Calculated properties

DFT-HSE06 run on CrRu3 (0 0 1) surface in Pmmn, 13.8 Å film finished: work function = 4.67 eV
DFT-r2SCAN run on NiAuSnBi (11-20) surface in P3m1, 6.3 Å film finished: density of states within about 0.2 eV of the Fermi energy = 0.647 states/eV per atom
DFT-HSE06 run on FeCo4Pt, (10-10) film, about 10 Å thick, with Pd for the outermost Co finished: magnetization M = 1.55 μB per atom
DFT-HSE06 run on GaAlAs2 (11-20) surface in P-3m1, 9.4 Å film (remark: doubtful: the cell's symmetry or starting geometry may have kept it from a lower structure) finished: density of states within about 0.2 eV of the Fermi energy = 0.262 states/eV per atom
MACE-MPA-0 (machine-learned potential) run on Mg2CdZn2S5 in I-4m2 finished: bulk elastic modulus = 60 GPa
DFT-r2SCAN run on FePdSb4 in P21/c, (001) surface, 6.4 Å film (remark: doubtful) finished: work function = 4.48 eV
DFT-PBEsol run on Cs2NaTiCl6 in Fm-3m finished: bulk elastic modulus = 23 GPa
DFT-PBEsol run on TaIrGe in F-43m finished: softest optical mode frequency at q = 0 (negative if unstable) = 180.8 cm^-1
PET-MAD-S 1.6 (machine-learned potential) run on Mg5In in C2/m, Ca on the Mg site (site 3 of 3), 1 in 45 finished: substitutional energy = -0.10 eV
DFT-r2SCAN run on NiAgCu2 in I4/mmm, (100) surface, 5.6 Å film finished: average nearest-neighbor distance = 2.546 angstrom, height difference between the highest and lowest nuclei in the film = 3.975 angstrom, shortest nearest-neighbor distance = 2.502 angstrom
HSEsol run on HfZrTi2N4 in R-3m, neutral Zr-on-Ti antisite, 32-atom cell finished: density of states within about 0.4 eV of the Fermi energy = 0.303 states/eV per atom
DFT-r2SCAN run on Mg8Ag2In in Imm2 finished: density of states within about 0.4 eV of the Fermi energy = 0.299 states/eV per atom